Within RPBE//rev-vdW-DF2, the reaction H2O* + O* → 2 OH* on Al-terminated D023-ZrAl3(110) (remark: not checked against measurements) is found to have a ΔEr (each adsorbed species calculated separately) of -0.93 eV.